Computed values

Compound, Space group, Case, Functional, Remark, "Mean in-plane stress, positive in tension [GPa]"
hexagonal SnPt2Li, "P63/mmc, no. 194", +1.5% biaxial strain in the (0001) plane, DFT (PBE), -, 2.996
orthorhombic ZrPbO3, "Amm2, no. 38", +3% biaxial strain in the (001) plane, DFT (PBEsol), -, 7.297
trigonal ordered CdSe0.5Te0.5, "P3m1, no. 156", "+3% biaxial strain in the (0001) plane, other dimensions held", DFT (PBE), -, 2.343
GeSiC2, P3m1, +1.2% biaxial strain in the (11-20) plane, DFT (PBEsol), -, 5.895
LaSiGeTaO8, I-4m2, +1.5% biaxial strain in the (100) plane, DFT (PBEsol), -, 6.302
tetragonal MnCaSe3, "I4/m, no. 87", "+1.5% biaxial strain in the (110) plane, other dimensions held", DFT (PBE), not the ground state; doubtful: the cell may not be fully relaxed, 1.862
tetragonal ZnRhY2, "P4/mmm, no. 123", +3% biaxial strain in the (001) plane, WC, -, 3.684
trigonal MoWSeTe3, "P3m1, no. 156", "+2.4% biaxial strain in the (0001) plane, other dimensions held", rev-vdW-DF2, -, 3.692
monoclinic ZnHg2Te3, "C2, no. 5", +1% biaxial strain in the (100) plane, DFT (PBE), -, 0.077
cubic WS3, "Pm-3m, no. 221", +2.4% biaxial strain in the (111) plane, optB88-vdW, -, 2.474
Cd2SnSiO6, R3, "-3.6% biaxial strain in the (10-10) plane, other dimensions held", DFT (PBEsol), -, -14.92
Y2TaNbO8, C2, "+2.4% biaxial strain in the (010) plane, other dimensions held", DFT (PBEsol), -, 8.988
YInSc5N7, Cm, "+2% biaxial strain in the (001) plane, other dimensions held", DFT (PBEsol), -, 8.776
tetragonal Pt2NCl, "P-4m2, no. 115", -1.6% biaxial strain in the (001) plane, DFT (PBE), -, -2.463
monoclinic Cd2Mg5O7, "C2/m, no. 12", -3% biaxial strain in the (001) plane, DFT (PBEsol), -, -9.987
orthorhombic HfGeW2O10, "Pmm2, no. 25", -2% biaxial strain in the (001) plane, DFT (PBEsol), -, -9.380